Simulation summary

[PBE+U] Li2NiOF2 in P4/nmm, tetragonal: formation energy = -2.5 eV per atom
[PBE] InSbNi2O6 in R3, rhombohedral (remark: doubtful: it includes the strain energy of another functional's geometry): formation energy = -1.2 eV per atom
[PBE] PbSnCO in P3m1 (remark: doubtful: it includes the strain energy of another functional's geometry): formation energy = 0.2 eV per atom
[SCAN] RuFe2Pt in P4/mmm, tetragonal (remark: not the ground state; doubtful: it includes the strain energy of another functional's geometry): formation energy = -0.1 eV per atom
[SevenNet-l3i5+D3(BJ) (machine-learned potential)] ScAgO2 in R3m, rhombohedral: formation energy = -2.2 eV per atom
[PET-OMat-S (machine-learned potential)] BaAl4 in I4/mmm, tetragonal: formation energy = -0.2 eV per atom [observed: formation enthalpy -28 kcal/mol (298 K)]
[PET-OMAD-S (machine-learned potential)] PbHgTe2 in R-3m, rhombohedral: formation energy = -0.2 eV per atom
[PBEsol] Ca6AuSiN2 in Fm-3m: formation energy = -0.8 eV per atom